According to r2SCAN, Os3Ca2B5 (C2) has an elastic constant C11 of 239 GPa, an elastic constant C12 of 73.2 GPa, an elastic constant C13 of 103 GPa, an elastic constant C22 of 373 GPa, an elastic constant C23 of 116 GPa and an elastic constant C33 of 349 GPa.
According to r2SCAN, InPd5Mg4 (P4/mmm) has an imaginary dielectric function ε2 (interband only) at 3 eV of 6.2 and an imaginary dielectric function ε2 (interband only) at 5 eV of 4.9.